* potassium aluminum molybdate (No. 164): r2SCAN average Bader volume of K 18.9 Å³, average Bader volume of Al 3.2 Å³, average Bader volume of Mo 11.3 Å³, average Bader volume of O 17.3 Å³
* TiW2Cr (F-43m): r2SCAN average Bader volume of Ti 9.7 Å³, average Bader volume of W 19.0 Å³, average Bader volume of Cr 12.4 Å³
* Na2TlInI6 (No. 146): r2SCAN+rVV10 average Bader volume of Na 10.2 Å³, average Bader volume of Tl 33.0 Å³, average Bader volume of In 17.9 Å³, average Bader volume of I 52.2 Å³
* CoPt5 (No. 123): r2SCAN average Bader volume of Co 9.8 Å³, average Bader volume of Pt 15.7 Å³
* La3Mg5 (Cmmm): r2SCAN average Bader volume of La 33.0 Å³, average Bader volume of Mg 27.7 Å³
* Sr4PdIn3 (No. 25): r2SCAN average Bader volume of Sr 23.6 Å³, average Bader volume of Pd 40.5 Å³, average Bader volume of In 45.8 Å³
* AgCrUS4 (No. 74): r2SCAN average Bader volume of Ag 22.1 Å³, average Bader volume of Cr 10.1 Å³, average Bader volume of U 19.4 Å³, average Bader volume of S 25.3 Å³
* Zn9GaAl2 (No. 123): r2SCAN average Bader volume of Zn 15.2 Å³, average Bader volume of Ga 16.6 Å³, average Bader volume of Al 12.7 Å³
* NaInGaI3 (No. 11): r2SCAN+rVV10 average Bader volume of Na 10.1 Å³, average Bader volume of In 30.0 Å³, average Bader volume of Ga 20.8 Å³, average Bader volume of I 49.3 Å³
* Cs2B12I12 (No. 148): r2SCAN+rVV10 average Bader volume of Cs 40.0 Å³, average Bader volume of B 7.2 Å³, average Bader volume of I 47.4 Å³
* ScPd2Al (No. 123): r2SCAN average Bader volume of Sc 10.5 Å³, average Bader volume of Pd 22.9 Å³, average Bader volume of Al 7.9 Å³
* TmPS (Pnma): r2SCAN average Bader volume of Tm 13.8 Å³, average Bader volume of P 20.0 Å³, average Bader volume of S 23.3 Å³
* LaNiPO (No. 129): r2SCAN average Bader volume of La 19.2 Å³, average Bader volume of Ni 12.6 Å³, average Bader volume of P 21.3 Å³, average Bader volume of O 13.2 Å³
* LaMnRuGe2 (No. 119): r2SCAN average Bader volume of La 21.5 Å³, average Bader volume of Mn 13.1 Å³, average Bader volume of Ru 20.1 Å³, average Bader volume of Ge 19.8 Å³
* Y5GeTe5 (No. 12): r2SCAN+rVV10 average Bader volume of Y 16.6 Å³, average Bader volume of Ge 37.4 Å³, average Bader volume of Te 43.4 Å³
* ZnB3O4(OH)3 (No. 14): r2SCAN average Bader volume of Zn 10.5 Å³, average Bader volume of H 1.7 Å³, average Bader volume of B 1.3 Å³, average Bader volume of O 14.6 Å³
* Ti5InAl4 (No. 123): r2SCAN average Bader volume of Ti 13.2 Å³, average Bader volume of In 23.0 Å³, average Bader volume of Al 19.3 Å³
* Rb3H2I3 (P-1): r2SCAN+rVV10 average Bader volume of Rb 30.6 Å³, average Bader volume of H 8.7 Å³, average Bader volume of I 58.7 Å³
* Hf2ZrPt (No. 123): r2SCAN average Bader volume of Hf 18.4 Å³, average Bader volume of Zr 19.4 Å³, average Bader volume of Pt 24.5 Å³
* Cs2SrInSb2 (Ibam): r2SCAN+rVV10 average Bader volume of Cs 44.4 Å³, average Bader volume of Sr 22.6 Å³, average Bader volume of In 30.0 Å³, average Bader volume of Sb 56.0 Å³
* CeInSn2Br8 (P2/m): r2SCAN+U average Bader volume of Ce 21.4 Å³, average Bader volume of In 30.9 Å³, average Bader volume of Sn 24.8 Å³, average Bader volume of Br 41.9 Å³
* RhCu5Zn6 (No. 65): r2SCAN average Bader volume of Rh 16.8 Å³, average Bader volume of Cu 12.5 Å³, average Bader volume of Zn 12.0 Å³
* V3Pd2Pt3 (No. 71): r2SCAN average Bader volume of V 9.8 Å³, average Bader volume of Pd 15.5 Å³, average Bader volume of Pt 18.8 Å³
* CaBi2SnO8 (Cmmm): r2SCAN average Bader volume of Ca 11.1 Å³, average Bader volume of Bi 13.1 Å³, average Bader volume of Sn 10.1 Å³, average Bader volume of O 14.4 Å³